Computed values

Formula & Space group & Method & Result \\
\hline
Mg3RhCu2In3 & P-62m & r2SCAN meta-GGA & interband ε2 (0.5 eV) 100; interband ε2 (0.75 eV) 101; interband ε2 (1 eV) 68; interband ε2 (1.25 eV) 45; interband ε2 (1.5 eV) 27; interband ε2 (2 eV) 16 \\
orthorhombic AgBaSi & #71 & r2SCAN meta-GGA & interband ε2 (0.5 eV) 21; interband ε2 (0.75 eV) 20; interband ε2 (1 eV) 23; interband ε2 (1.25 eV) 16; interband ε2 (1.5 eV) 17; interband ε2 (2 eV) 8.3 \\
NbGaSb & P4/nmm & r2SCAN meta-GGA & interband ε2 (0.5 eV) 24; interband ε2 (0.75 eV) 25; interband ε2 (1 eV) 23; interband ε2 (1.25 eV) 17; interband ε2 (1.5 eV) 16; interband ε2 (2 eV) 11 \\
SrIn5 & P6/mmm & r2SCAN meta-GGA & interband ε2 (3 eV) 7.0; interband ε2 (5 eV) 3.2 \\
tetragonal AlWMn2 & #123 & r2SCAN meta-GGA & interband ε2 (0.5 eV) 89; interband ε2 (0.75 eV) 47; interband ε2 (1 eV) 47; interband ε2 (1.25 eV) 44; interband ε2 (1.5 eV) 35; interband ε2 (2 eV) 25 \\
orthorhombic IrRhZr2Ge2 & #26 & r2SCAN meta-GGA & interband ε2 (0.5 eV) 22; interband ε2 (0.75 eV) 15; interband ε2 (1 eV) 20; interband ε2 (1.25 eV) 30; interband ε2 (1.5 eV) 25; interband ε2 (2 eV) 21 \\
rhombohedral RhNi2Sc4 & #166 & r2SCAN meta-GGA & interband ε2 (3 eV) 10; interband ε2 (5 eV) 9.5 \\
tetragonal PtFeV2 & #123 & r2SCAN meta-GGA & interband ε2 (0.5 eV) 70; interband ε2 (0.75 eV) 58; interband ε2 (1 eV) 43; interband ε2 (1.25 eV) 33; interband ε2 (1.5 eV) 28; interband ε2 (2 eV) 23 \\
rhombohedral Zr4Hf3ScN8 & #166 & r2SCAN meta-GGA & interband ε2 (3 eV) 0.77; interband ε2 (5 eV) 3.7 \\
orthorhombic GaCuRhMg & #47 & r2SCAN meta-GGA & interband ε2 (3 eV) 12; interband ε2 (5 eV) 9.2 \\
cubic Al28Ti & #217 & r2SCAN meta-GGA & interband ε2 (0.5 eV) 360; interband ε2 (0.75 eV) 213; interband ε2 (1 eV) 131; interband ε2 (1.25 eV) 88; interband ε2 (1.5 eV) 60; interband ε2 (2 eV) 30 \\
orthorhombic Ni2Hf3Si3 & #63 & r2SCAN meta-GGA & interband ε2 (0.5 eV) 31; interband ε2 (0.75 eV) 29; interband ε2 (1 eV) 28; interband ε2 (1.25 eV) 26; interband ε2 (1.5 eV) 23; interband ε2 (2 eV) 18 \\